First-principles data

- bare Ru(0001) versus methylated amorphous SiO2 (SiOCH model) with 2.8 Si-CH3 per nm² and 1.4 OH per nm², initial uptake of RuO4 after the inhibitor trimethoxy(propyl)silane (100 Pa; a layer with a one-molecule gap in each cell wherever it stays), precursor partial pressure 10 Pa: transition-state theory on rev-vdW-DF2//r²SCAN+rVV10 (no better than guessing on published processes) (remark: this method missed its lab check on sticking probabilities; first steps on ideal surfaces, not a film's selectivity; one patch of a glass that a learned potential made; the slab may have a lower form; this approach missed its lab check on selectivity; uptake on Ru(0001) may be too high; uptake on SiOCH may be too low) log10 of the uptake rate ratio of Ru(0001) to SiOCH at 150 °C 13.8, log10 of the uptake rate ratio of Ru(0001) to SiOCH at 250 °C 11.9, log10 of the uptake rate ratio of Ru(0001) to SiOCH at 350 °C 10.6